Relaxed structures from a DFT study of an adlayer of NiCp on Al-terminated Ni2Al3(10-11)

They can include metastable forms and reference structures, such as a clean host or a free molecule. Learned potentials proposed many of the starting structures, and made any amorphous part.

A slab (Al96C35H35Ni55), relaxed in rev-vdW-DF2 with the first 80 atoms held:
221
Lattice="14.4624 0 0 -5.5086 13.3723 0 0 0 27.5" pbc="T T F"
Al 3.022 0.398 6
Al 11.372 2.069 6
Al 5.26 3.741 6
Al -0.852 5.412 6
Al 7.498 7.084 6
Al 1.386 8.755 6
Al 9.737 10.427 6
Al 3.625 12.099 6
Al 5.679 1.039 6.107
Al 8.526 1.554 6.054
Al -0.432 2.711 6.107
Al 2.414 3.226 6.054
Al 7.918 4.382 6.107
Al 10.764 4.897 6.054
Al 1.806 6.054 6.107
Al 4.652 6.569 6.054
Al 10.156 7.725 6.107
Al -1.46 8.24 6.054
Al 4.044 9.397 6.107
Al 6.891 9.912 6.054
Al -2.068 11.068 6.107
Al 0.779 11.583 6.054
Al 6.283 12.74 6.107
Al -5.333 13.255 6.054
Ni 1.365 1.507 7.418
Ni 9.716 3.178 7.418
Ni 3.604 4.85 7.418
Ni -2.508 6.521 7.418
Ni 5.842 8.193 7.418
Ni -0.27 9.864 7.418
Ni 8.081 11.536 7.418
Ni 1.969 13.207 7.418
Ni 10.133 0.478 7.528
Ni 4.022 2.149 7.528
Ni 12.372 3.821 7.528
Ni 6.26 5.492 7.528
Ni 0.148 7.164 7.528
Ni 8.498 8.835 7.528
Ni 2.386 10.507 7.528
Ni -3.725 12.178 7.528
Al 5.819 0.945 8.839
Al -0.292 2.617 8.839
Al 8.058 4.288 8.839
Al 1.946 5.96 8.839
Al 10.296 7.631 8.839
Al 4.184 9.303 8.839
Al -1.928 10.974 8.839
Al 6.423 12.646 8.839
Al 2.973 0.43 8.892
Al 8.477 1.587 8.946
Al 11.324 2.102 8.892
Al 2.365 3.258 8.946
Al 5.212 3.773 8.892
Al 10.716 4.929 8.946
Al -0.9 5.445 8.892
Al 4.604 6.601 8.946
Al 7.45 7.116 8.892
Al -1.508 8.273 8.946
Al 1.338 8.788 8.892
Al 6.843 9.944 8.946
Al 9.689 10.459 8.892
Al 0.73 11.616 8.946
Al 3.577 12.131 8.892
Al -5.381 13.287 8.946
Ni 10.275 0.383 10.257
Ni 4.163 2.054 10.257
Ni 12.514 3.726 10.257
Ni 6.402 5.397 10.257
Ni 0.29 7.069 10.257
Ni 8.64 8.74 10.257
Ni 2.529 10.412 10.257
Ni -3.583 12.083 10.257
Ni 12.932 1.025 10.366
Ni 6.82 2.696 10.366
Ni 0.708 4.368 10.366
Ni 9.058 6.04 10.366
Ni 2.946 7.711 10.366
Ni -3.166 9.383 10.366
Ni 5.185 11.054 10.366
Ni -0.927 12.726 10.366
Al 2.489 3.175 11.639
Al 4.756 6.531 11.649
Al 5.796 0.962 11.708
Al 8.62 1.492 11.658
Al -0.326 2.631 11.707
Al 8.018 4.314 11.726
Al 10.859 4.842 11.656
Al 1.923 5.984 11.706
Al 10.286 7.638 11.694
Al -1.371 8.178 11.655
Al 4.159 9.324 11.738
Al 7.007 9.833 11.69
Al -1.965 11 11.722
Al 0.875 11.525 11.661
Al 6.399 12.66 11.732
Al -5.262 13.173 11.653
Al 2.908 0.459 11.752
Al 11.29 2.136 11.782
Al 5.164 3.819 11.756
Al 1.292 8.808 11.771
Al 3.553 12.149 11.784
Al -0.921 5.46 11.857
Al 7.44 7.121 11.858
Al 9.679 10.468 11.861
Ni 6.968 2.593 13.118
Ni 0.848 4.277 13.14
Ni -0.787 12.633 13.11
Ni 13.107 0.911 13.194
Ni 1.262 1.569 13.231
Ni 3.509 4.913 13.231
Ni 9.222 5.903 13.179
Ni -2.578 6.58 13.218
Ni 3.125 7.592 13.181
Ni 5.792 8.247 13.237
Ni -2.978 9.284 13.179
Ni 5.379 10.924 13.163
Ni 8.004 11.559 13.234
Ni 1.92 13.248 13.208
Ni 9.608 3.234 13.26
Ni -0.357 9.951 13.258
Al 3.058 0.436 14.442
Al 2.58 3.112 14.41
Al 5.238 3.681 14.448
Al 4.875 6.432 14.444
Al 10.172 7.716 14.402
Al 5.717 1.01 14.498
Al 8.696 1.449 14.479
Al 11.351 2.028 14.486
Al -0.475 2.77 14.466
Al 7.863 4.387 14.529
Al 10.988 4.763 14.45
Al 1.743 6.079 14.461
Al -1.233 8.1 14.453
Al 1.439 8.818 14.461
Al -2.099 11.11 14.524
Al 0.91 11.499 14.49
Al 3.638 12.057 14.492
Al 6.316 12.736 14.544
Al -5.134 13.095 14.454
Al 4.086 9.356 14.561
Al 7.123 9.751 14.623
Al -0.855 5.434 14.713
Al 7.495 7.046 14.672
Al 9.76 10.438 14.68
Ni 5.353 10.964 15.832
Ni 1.963 13.21 15.84
Ni 12.401 3.657 16.029
Ni 0.368 7.25 16.034
Ni 6.169 5.247 16.066
Ni 8.841 8.582 16.07
Ni -3.541 12.34 16.066
H 11.362 7.126 16.683
H 1.414 1.677 16.84
H 3.428 5.714 16.885
H 4.297 3.181 17.039
H 1.232 9.87 17.008
C 10.469 7.599 17.095
H 7.634 11.277 17.098
H 3.927 0.788 17.19
H 11.186 1.265 17.205
H 8.993 5.908 17.215
H 6.189 9.018 17.189
C 1.692 0.714 17.263
C 4.873 4.06 17.322
C 4.404 5.41 17.256
C 0.928 8.875 17.32
C 3.026 0.237 17.432
C 7.919 1.151 17.437
H 8.317 2.16 17.382
C 11.615 2.239 17.425
H 9.842 3.628 17.404
C 9.241 6.945 17.426
H 2.878 7.787 17.422
H -3.327 9.715 17.412
C 6.53 0.789 17.459
H 5.699 1.483 17.463
C 10.37 8.957 17.534
C 6.645 11.19 17.546
C 10.909 3.475 17.554
C 1.799 7.77 17.558
C -0.404 8.461 17.632
H -1.29 9.09 17.607
C 5.847 9.98 17.567
C 0.944 12.74 17.624
H 4.254 13.247 17.648
C 3.175 13.331 17.602
C 12.99 2.495 17.729
H 0.036 12.154 17.704
C 2.276 12.237 17.719
H -0.678 1.76 17.768
C 5.396 6.252 17.845
C -4.708 13.085 17.757
H 8.671 13.14 17.805
C 11.841 4.48 17.944
H 2.58 11.207 17.873
C -1.336 3.874 18.049
C 6.153 4.08 17.951
C 1.011 6.676 18.023
H 5.314 7.327 17.979
C -2.555 12.318 18.043
C -0.347 7.107 18.076
C 8.403 7.897 18.078
C 9.096 9.129 18.148
H 6.756 3.221 18.218
H 11.58 5.512 18.156
H -0.411 4.362 18.338
C 6.467 5.42 18.278
H 1.393 5.7 18.313
C -3.92 12.018 18.261
H -1.188 6.532 18.437
H -1.724 11.701 18.372
H 7.414 7.736 18.482
H 8.683 10.024 18.597
C 4.875 10.139 18.607
C 6.15 12.035 18.582
H 7.358 5.727 18.813
H -4.288 11.151 18.789
H 6.542 13.017 18.849
H 4.118 9.406 18.886
C 5.083 11.381 19.226
H 4.49 11.79 20.043

A slab (Al96C35H35Ni55), relaxed in rev-vdW-DF2 with the first 80 atoms held:
221
Lattice="14.4624 0 0 -5.5086 13.3723 0 0 0 27.5" pbc="T T F"
Al 3.022 0.398 6
Al 11.372 2.069 6
Al 5.26 3.741 6
Al -0.852 5.412 6
Al 7.498 7.084 6
Al 1.386 8.755 6
Al 9.737 10.427 6
Al 3.625 12.099 6
Al 5.679 1.039 6.108
Al 8.526 1.554 6.054
Al -0.432 2.711 6.108
Al 2.414 3.226 6.054
Al 7.918 4.382 6.108
Al 10.764 4.897 6.054
Al 1.806 6.054 6.108
Al 4.652 6.569 6.054
Al 10.156 7.725 6.108
Al -1.46 8.24 6.054
Al 4.044 9.397 6.108
Al 6.891 9.912 6.054
Al -2.068 11.068 6.108
Al 0.779 11.583 6.054
Al 6.283 12.74 6.108
Al -5.333 13.255 6.054
Ni 1.365 1.507 7.418
Ni 9.716 3.178 7.418
Ni 3.604 4.85 7.418
Ni -2.508 6.521 7.418
Ni 5.842 8.193 7.418
Ni -0.27 9.864 7.418
Ni 8.081 11.536 7.418
Ni 1.969 13.207 7.418
Ni 10.133 0.478 7.528
Ni 4.022 2.149 7.528
Ni 12.372 3.821 7.528
Ni 6.26 5.492 7.528
Ni 0.148 7.164 7.528
Ni 8.498 8.835 7.528
Ni 2.386 10.507 7.528
Ni -3.725 12.178 7.528
Al 5.819 0.945 8.839
Al -0.292 2.617 8.839
Al 8.058 4.288 8.839
Al 1.946 5.96 8.839
Al 10.296 7.631 8.839
Al 4.184 9.303 8.839
Al -1.928 10.974 8.839
Al 6.423 12.646 8.839
Al 2.973 0.43 8.892
Al 8.477 1.587 8.946
Al 11.324 2.102 8.892
Al 2.365 3.258 8.946
Al 5.212 3.773 8.892
Al 10.716 4.929 8.946
Al -0.9 5.445 8.892
Al 4.604 6.601 8.946
Al 7.45 7.116 8.892
Al -1.508 8.273 8.946
Al 1.338 8.788 8.892
Al 6.843 9.944 8.946
Al 9.689 10.459 8.892
Al 0.73 11.616 8.946
Al 3.577 12.131 8.892
Al -5.381 13.287 8.946
Ni 10.275 0.383 10.257
Ni 4.163 2.054 10.257
Ni 12.514 3.726 10.257
Ni 6.402 5.397 10.257
Ni 0.29 7.069 10.257
Ni 8.64 8.74 10.257
Ni 2.529 10.412 10.257
Ni -3.583 12.083 10.257
Ni 12.932 1.025 10.366
Ni 6.82 2.696 10.366
Ni 0.708 4.368 10.366
Ni 9.058 6.04 10.366
Ni 2.946 7.711 10.366
Ni -3.166 9.383 10.366
Ni 5.185 11.054 10.366
Ni -0.927 12.726 10.366
Al 10.874 4.843 11.644
Al -1.374 8.177 11.65
Al -5.268 13.176 11.647
Al 5.796 0.957 11.688
Al 8.625 1.485 11.661
Al -0.324 2.638 11.722
Al 2.493 3.177 11.68
Al 5.158 3.823 11.738
Al 8.049 4.296 11.678
Al 4.738 6.514 11.662
Al 10.287 7.643 11.691
Al 4.175 9.314 11.706
Al 7.003 9.841 11.713
Al -1.967 11 11.713
Al 0.875 11.526 11.66
Al 2.906 0.455 11.762
Al 11.295 2.136 11.781
Al 1.882 6.004 11.773
Al 7.416 7.135 11.776
Al 1.288 8.819 11.772
Al 3.551 12.14 11.821
Al 6.384 12.656 11.75
Al -0.919 5.453 11.864
Al 9.675 10.471 11.851
Ni 6.966 2.592 13.117
Ni 9.251 5.917 13.134
Ni -0.782 12.62 13.102
Ni 13.1 0.899 13.198
Ni 9.623 3.238 13.231
Ni 0.854 4.289 13.182
Ni 3.512 4.914 13.243
Ni -2.57 6.567 13.227
Ni 3.099 7.599 13.156
Ni 5.77 8.238 13.239
Ni -2.995 9.287 13.17
Ni -0.369 9.958 13.241
Ni 5.357 10.919 13.226
Ni 8.007 11.549 13.234
Ni 1.897 13.281 13.218
Ni 1.257 1.584 13.254
Al 5.632 1.024 14.441
Al 5.274 3.703 14.398
Al 7.854 4.441 14.401
Al 11.02 4.732 14.439
Al 10.191 7.71 14.411
Al -1.274 8.126 14.433
Al -5.13 13.08 14.416
Al 3.028 0.422 14.452
Al 8.699 1.477 14.489
Al 11.341 1.999 14.486
Al -0.482 2.768 14.483
Al 2.566 3.111 14.51
Al 4.853 6.443 14.48
Al 7.512 7.091 14.477
Al 1.389 8.776 14.464
Al 3.976 9.395 14.451
Al -2.109 11.123 14.504
Al 0.964 11.481 14.484
Al 3.616 12.163 14.558
Al 6.319 12.695 14.563
Al -0.822 5.447 14.731
Al 1.829 6.055 14.674
Al 7.093 9.783 14.672
Al 9.73 10.383 14.677
Ni 3.709 4.762 15.895
Ni 5.225 10.93 15.885
Ni 1.848 13.355 15.898
Ni -3.6 12.257 16.03
Ni 12.389 3.612 16.063
Ni 0.227 7.375 16.1
Ni 8.767 8.426 16.088
H 11.194 6.961 16.645
H 4.989 1.55 16.753
H 8.877 5.574 16.793
H -2.007 9.088 16.845
H 7.429 2.725 16.893
H 4.005 8.427 16.945
H 0.434 10.206 16.912
C 5.918 1.059 17.035
H 1.538 1.587 17.035
H 8.331 13.308 17.031
C 10.266 7.322 17.084
H 11.635 1.03 17.24
C 7.194 1.701 17.183
C 9.057 6.564 17.208
C -1.107 8.604 17.22
C 4.47 9.382 17.185
H 9.843 3.063 17.331
H 6.631 8.849 17.328
C 0.181 9.217 17.29
H 2.729 10.766 17.316
C -5.112 13.042 17.309
C 1.525 0.548 17.356
C 5.86 9.598 17.421
C 11.857 2.07 17.476
C 10.907 3.136 17.544
H 2.703 6.829 17.544
C 3.79 10.607 17.456
C 4.631 5.688 17.58
C 3.218 5.882 17.591
H 5.38 6.474 17.553
C 0.531 13.107 17.582
C 3.626 3.618 17.732
H 5.86 3.821 17.74
C 4.883 4.287 17.671
H 1.52 4.41 17.707
C 2.59 4.6 17.675
H -0.263 12.368 17.654
C 8.07 0.793 17.84
C 13.135 2.606 17.832
C 10.083 8.538 17.818
C 6.04 10.95 17.842
C -4.69 11.769 17.801
H -0.406 2.047 17.94
H 3.476 2.55 17.855
C -1.013 7.337 17.883
H 9.139 10.896 17.884
C 4.755 11.571 17.868
C -2.88 13.192 17.878
C 11.593 4.315 17.952
C 8.154 7.305 18.008
C 1.052 8.341 17.985
H -3.637 9.31 17.964
H 3.613 0.224 18.081
H 9.095 1.013 18.123
C -1.494 3.987 18.124
H 11.118 5.27 18.149
H -1.826 6.646 18.058
H 6.978 11.414 18.136
H 4.56 12.598 18.15
C 1.843 12.97 18.105
H 2.083 8.563 18.246
C -3.312 11.862 18.152
H 7.167 6.974 18.319
C 0.318 7.178 18.345
C 8.784 8.52 18.385
H -0.71 4.661 18.453
H -2.697 11.08 18.593
H 2.21 12.117 18.663
H 0.705 6.337 18.914
H 8.353 9.282 19.03

A slab (Al96C35H35Ni55), relaxed in rev-vdW-DF2 with the first 80 atoms held:
221
Lattice="14.4624 0 0 -5.5086 13.3723 0 0 0 27.5" pbc="T T F"
Al 3.022 0.398 6
Al 11.372 2.069 6
Al 5.26 3.741 6
Al -0.852 5.412 6
Al 7.498 7.084 6
Al 1.386 8.755 6
Al 9.737 10.427 6
Al 3.625 12.099 6
Al 5.679 1.039 6.107
Al 8.526 1.554 6.054
Al -0.432 2.711 6.107
Al 2.414 3.226 6.054
Al 7.918 4.382 6.107
Al 10.764 4.897 6.054
Al 1.806 6.054 6.107
Al 4.652 6.569 6.054
Al 10.156 7.725 6.107
Al -1.46 8.24 6.054
Al 4.044 9.397 6.107
Al 6.891 9.912 6.054
Al -2.068 11.068 6.107
Al 0.779 11.583 6.054
Al 6.283 12.74 6.107
Al -5.333 13.255 6.054
Ni 1.365 1.507 7.418
Ni 9.716 3.178 7.418
Ni 3.604 4.85 7.418
Ni -2.508 6.521 7.418
Ni 5.842 8.193 7.418
Ni -0.27 9.864 7.418
Ni 8.081 11.536 7.418
Ni 1.969 13.207 7.418
Ni 10.133 0.478 7.528
Ni 4.022 2.149 7.528
Ni 12.372 3.821 7.528
Ni 6.26 5.492 7.528
Ni 0.148 7.164 7.528
Ni 8.498 8.835 7.528
Ni 2.386 10.507 7.528
Ni -3.725 12.178 7.528
Al 5.819 0.945 8.839
Al -0.292 2.617 8.839
Al 8.058 4.288 8.839
Al 1.946 5.96 8.839
Al 10.296 7.631 8.839
Al 4.184 9.303 8.839
Al -1.928 10.974 8.839
Al 6.423 12.646 8.839
Al 2.973 0.43 8.892
Al 8.477 1.587 8.946
Al 11.324 2.102 8.892
Al 2.365 3.258 8.946
Al 5.212 3.773 8.892
Al 10.716 4.929 8.946
Al -0.9 5.445 8.892
Al 4.604 6.601 8.946
Al 7.45 7.116 8.892
Al -1.508 8.273 8.946
Al 1.338 8.788 8.892
Al 6.843 9.944 8.946
Al 9.689 10.459 8.892
Al 0.73 11.616 8.946
Al 3.577 12.131 8.892
Al -5.381 13.287 8.946
Ni 10.275 0.383 10.257
Ni 4.163 2.054 10.257
Ni 12.514 3.726 10.257
Ni 6.402 5.397 10.257
Ni 0.29 7.069 10.257
Ni 8.64 8.74 10.257
Ni 2.529 10.412 10.257
Ni -3.583 12.083 10.257
Ni 12.932 1.025 10.366
Ni 6.82 2.696 10.366
Ni 0.708 4.368 10.366
Ni 9.058 6.04 10.366
Ni 2.946 7.711 10.366
Ni -3.166 9.383 10.366
Ni 5.185 11.054 10.366
Ni -0.927 12.726 10.366
Al -1.37 8.188 11.644
Al 5.801 0.957 11.698
Al 8.621 1.491 11.656
Al -0.308 2.63 11.709
Al 2.499 3.176 11.675
Al 8.026 4.315 11.711
Al 10.866 4.834 11.666
Al 4.73 6.512 11.68
Al 10.265 7.655 11.7
Al 4.154 9.312 11.72
Al 6.994 9.858 11.654
Al -1.948 10.995 11.709
Al 0.871 11.511 11.658
Al 6.413 12.653 11.709
Al -5.232 13.181 11.665
Al 2.935 0.458 11.769
Al 11.289 2.124 11.765
Al 5.15 3.803 11.756
Al -0.932 5.469 11.832
Al 1.882 5.997 11.774
Al 7.413 7.155 11.784
Al 3.539 12.148 11.766
Al 1.314 8.811 11.861
Al 9.677 10.47 11.868
Ni 6.971 2.605 13.115
Ni 9.226 5.931 13.12
Ni 13.133 0.894 13.181
Ni 9.631 3.221 13.196
Ni 0.855 4.27 13.161
Ni -2.625 6.583 13.221
Ni 3.066 7.607 13.169
Ni -3.007 9.28 13.156
Ni -0.351 9.929 13.248
Ni 5.364 10.913 13.162
Ni 8.025 11.589 13.243
Ni -0.736 12.613 13.152
Ni 1.902 13.267 13.242
Ni 1.292 1.573 13.257
Ni 3.518 4.92 13.251
Ni 5.747 8.246 13.274
Al 11.367 2.004 14.444
Al 5.314 3.733 14.433
Al -1.295 8.109 14.409
Al 3.074 0.45 14.462
Al 5.668 1.064 14.45
Al 8.666 1.453 14.479
Al -0.45 2.726 14.484
Al 2.571 3.143 14.512
Al 7.968 4.379 14.52
Al 10.947 4.783 14.508
Al 4.787 6.49 14.512
Al 7.485 7.02 14.494
Al 10.1 7.749 14.451
Al 3.988 9.405 14.482
Al 7.142 9.769 14.452
Al -2.074 11.085 14.458
Al 1.003 11.429 14.48
Al 3.674 12.133 14.455
Al 6.283 12.721 14.461
Al -5.077 13.077 14.499
Al -0.886 5.372 14.6
Al 1.783 6.032 14.678
Al 1.384 8.744 14.7
Al 9.778 10.435 14.719
Ni 9.704 3.137 15.88
Ni 3.718 4.8 15.901
Ni 12.429 3.521 15.951
Ni 8.554 8.668 16.039
Ni 0.018 7.146 16.091
Ni 2.63 10.589 16.061
Ni -3.387 12.246 16.06
H 0.297 1.944 16.226
H -2.578 8.518 16.597
C -0.577 2.278 16.841
H 4.103 12.981 16.89
H 12.819 0.285 17.042
H 3.862 1.102 16.996
C -1.687 8.059 17.034
H -0.256 9.775 17.157
H -0.701 11.95 17.161
C 3.584 12.094 17.243
C 3.289 0.227 17.298
H 5.985 8.347 17.313
H 5.232 10.579 17.34
C 8.419 3.722 17.443
H 7.445 4.192 17.357
H -2.34 5.939 17.429
C -0.49 8.746 17.409
C -1.712 12.266 17.41
C 13.195 1.187 17.529
H 7.878 1.54 17.529
C 8.648 2.308 17.544
C 5.003 5.299 17.546
H 6.01 5.683 17.454
C -1.592 6.722 17.539
H 3.77 7.184 17.502
C 7.046 8.445 17.531
C 4.19 10.828 17.515
C 9.676 4.379 17.61
H 9.836 5.451 17.616
C 3.82 6.099 17.563
H 7.758 6.311 17.56
C 7.979 7.367 17.643
C 2.212 12.014 17.64
H 1.484 12.822 17.598
H 5.301 3.079 17.706
C 4.625 3.93 17.665
H 0.379 4.105 17.705
C 2.707 5.216 17.697
C 1.944 0.223 17.775
C 10.034 2.107 17.772
C 10.686 3.381 17.817
C 3.2 3.876 17.755
H 1.676 5.534 17.754
C 7.759 9.663 17.76
H 7.347 10.671 17.77
H 1.29 1.082 17.878
H 10.535 1.157 17.923
H 2.595 2.989 17.922
C -0.217 3.222 17.889
C 9.259 7.917 17.946
C 9.119 9.326 18.017
C -2.739 11.45 17.967
H 10.177 7.373 18.147
C 3.202 9.983 18.098
H 11.708 3.558 18.159
C -0.367 6.607 18.245
C 0.326 7.844 18.151
H -2.626 10.396 18.204
C 1.988 10.719 18.183
C -3.885 12.275 18.183
H 9.909 10.015 18.258
H 3.366 8.974 18.465
H 1.295 8.059 18.589
H 1.065 10.381 18.64
H -4.836 11.987 18.622
H -0.052 5.735 18.807
C 13.121 1.492 18.876
C -0.693 2.75 19.102
H 12.62 0.898 19.641
H -0.615 3.253 20.066

A slab (Al96C35H35Ni55), relaxed in rev-vdW-DF2 with the first 80 atoms held:
221
Lattice="14.4624 0 0 -5.5086 13.3723 0 0 0 27.5" pbc="T T F"
Al 3.022 0.398 6
Al 11.372 2.069 6
Al 5.26 3.741 6
Al -0.852 5.412 6
Al 7.498 7.084 6
Al 1.386 8.755 6
Al 9.737 10.427 6
Al 3.625 12.099 6
Al 5.679 1.039 6.107
Al 8.526 1.554 6.054
Al -0.432 2.711 6.107
Al 2.414 3.226 6.054
Al 7.918 4.382 6.107
Al 10.764 4.897 6.054
Al 1.806 6.054 6.107
Al 4.652 6.569 6.054
Al 10.156 7.725 6.107
Al -1.46 8.24 6.054
Al 4.044 9.397 6.107
Al 6.891 9.912 6.054
Al -2.068 11.068 6.107
Al 0.779 11.583 6.054
Al 6.283 12.74 6.107
Al -5.333 13.255 6.054
Ni 1.365 1.507 7.418
Ni 9.716 3.178 7.418
Ni 3.604 4.85 7.418
Ni -2.508 6.521 7.418
Ni 5.842 8.193 7.418
Ni -0.27 9.864 7.418
Ni 8.081 11.536 7.418
Ni 1.969 13.207 7.418
Ni 10.133 0.478 7.528
Ni 4.022 2.149 7.528
Ni 12.372 3.821 7.528
Ni 6.26 5.492 7.528
Ni 0.148 7.164 7.528
Ni 8.498 8.835 7.528
Ni 2.386 10.507 7.528
Ni -3.725 12.178 7.528
Al 5.819 0.945 8.839
Al -0.292 2.617 8.839
Al 8.058 4.288 8.839
Al 1.946 5.96 8.839
Al 10.296 7.631 8.839
Al 4.184 9.303 8.839
Al -1.928 10.974 8.839
Al 6.423 12.646 8.839
Al 2.973 0.43 8.892
Al 8.477 1.587 8.946
Al 11.324 2.102 8.892
Al 2.365 3.258 8.946
Al 5.212 3.773 8.892
Al 10.716 4.929 8.946
Al -0.9 5.445 8.892
Al 4.604 6.601 8.946
Al 7.45 7.116 8.892
Al -1.508 8.273 8.946
Al 1.338 8.788 8.892
Al 6.843 9.944 8.946
Al 9.689 10.459 8.892
Al 0.73 11.616 8.946
Al 3.577 12.131 8.892
Al -5.381 13.287 8.946
Ni 10.275 0.383 10.257
Ni 4.163 2.054 10.257
Ni 12.514 3.726 10.257
Ni 6.402 5.397 10.257
Ni 0.29 7.069 10.257
Ni 8.64 8.74 10.257
Ni 2.529 10.412 10.257
Ni -3.583 12.083 10.257
Ni 12.932 1.025 10.366
Ni 6.82 2.696 10.366
Ni 0.708 4.368 10.366
Ni 9.058 6.04 10.366
Ni 2.946 7.711 10.366
Ni -3.166 9.383 10.366
Ni 5.185 11.054 10.366
Ni -0.927 12.726 10.366
Al 4.726 6.518 11.639
Al 6.993 9.874 11.649
Al 5.78 0.972 11.724
Al 8.62 1.496 11.661
Al -0.318 2.632 11.732
Al 2.484 3.144 11.652
Al 8.034 4.305 11.707
Al 10.858 4.836 11.658
Al 1.912 5.974 11.707
Al 10.256 7.658 11.726
Al -1.366 8.186 11.656
Al 4.16 9.327 11.706
Al -1.939 10.982 11.694
Al 0.866 11.521 11.656
Al 6.397 12.667 11.737
Al -5.218 13.176 11.69
Al 11.298 2.12 11.785
Al 5.146 3.802 11.753
Al -0.935 5.48 11.78
Al 7.401 7.163 11.756
Al 3.529 12.152 11.772
Al 2.962 0.439 11.86
Al 1.316 8.804 11.858
Al 9.677 10.465 11.858
Ni 6.959 2.604 13.112
Ni 9.204 5.938 13.117
Ni 3.084 7.62 13.14
Ni 13.124 0.896 13.163
Ni 1.287 1.531 13.234
Ni 9.664 3.22 13.207
Ni 0.881 4.255 13.192
Ni 3.499 4.913 13.231
Ni 5.745 8.257 13.231
Ni -3.004 9.248 13.179
Ni -0.342 9.923 13.219
Ni 5.361 10.937 13.182
Ni 8.028 11.592 13.237
Ni -0.742 12.628 13.181
Ni -2.618 6.579 13.259
Ni 1.879 13.295 13.259
Al 5.294 3.78 14.445
Al 4.817 6.455 14.41
Al 7.474 7.028 14.448
Al -1.239 8.107 14.449
Al 7.11 9.778 14.444
Al -2.056 11.061 14.404
Al 5.646 1.083 14.529
Al 8.66 1.468 14.488
Al 11.386 2.037 14.494
Al -0.399 2.706 14.544
Al 2.61 3.067 14.451
Al 7.951 4.357 14.495
Al 10.93 4.796 14.479
Al -0.877 5.37 14.483
Al 1.759 6.114 14.467
Al 10.099 7.732 14.529
Al 3.978 9.422 14.46
Al 1.002 11.443 14.455
Al 3.673 12.159 14.463
Al 6.319 12.703 14.559
Al -5.106 13.097 14.625
Al 3.042 0.411 14.68
Al 1.38 8.776 14.715
Al 9.731 10.392 14.672
Ni 13.093 0.938 15.833
Ni 9.705 3.187 15.837
Ni 0.166 6.997 16.03
Ni 2.601 10.589 16.035
Ni 4.196 2.317 16.07
Ni 8.404 8.595 16.066
Ni -3.388 11.93 16.071
H -0.869 10.477 16.688
H 3.547 5.012 16.816
H 5.665 9.095 16.873
H 6.505 6.553 17.038
H 3.43 13.213 17.022
H 0.893 1.235 17.113
C -1.761 10.952 17.099
C 3.853 4.062 17.25
H 6.085 4.213 17.2
H -1.117 4.626 17.182
C 6.636 8.781 17.248
H -3.239 9.262 17.226
H 8.406 12.35 17.186
C 7.09 7.426 17.321
C 3.14 12.212 17.331
C 5.202 3.632 17.435
C 8.726 4.137 17.436
C 10.114 4.502 17.442
H 7.894 4.831 17.428
H 10.511 5.512 17.395
C -0.671 5.59 17.41
H -2.414 7.015 17.365
C -2.99 10.3 17.434
H 5.104 11.149 17.419
H -1.095 13.07 17.409
C -1.353 6.841 17.532
C -1.86 12.311 17.533
C -0.1 1.148 17.551
H 7.74 2.127 17.648
C 8.649 2.715 17.595
C 10.877 3.312 17.622
C 4.027 11.117 17.558
C 1.815 11.779 17.643
H 0.921 12.397 17.627
C 8.06 13.309 17.567
C 9.979 2.215 17.719
C 2.992 3.037 17.748
H 11.956 3.23 17.69
C 0.703 5.816 17.738
H 1.906 3.059 17.785
H 1.48 5.063 17.788
C 7.635 9.613 17.84
H 10.283 1.185 17.875
C -0.406 7.825 17.94
C 8.366 7.434 17.957
C 3.253 10.009 18.018
H 7.561 10.689 17.971
C 5.166 2.348 18.062
C 0.865 7.191 18.064
C 1.891 10.423 18.076
C -3.827 11.254 18.083
C -3.134 12.486 18.147
H 8.956 6.569 18.231
H -0.648 8.86 18.151
C 3.811 2.003 18.271
C 8.694 8.772 18.28
H 3.647 9.035 18.299
H 6.014 1.765 18.41
H 1.796 7.658 18.369
H 1.058 9.833 18.437
H 9.648 11.093 18.49
H 1.964 0.01 18.595
C 12.586 0.094 18.598
C -0.608 1.995 18.581
H 3.471 1.129 18.807
H -0.222 2.979 18.849
H 9.586 9.071 18.817
H 6.321 12.731 18.872
C 12.784 1.337 19.217
H 12.183 1.746 20.028
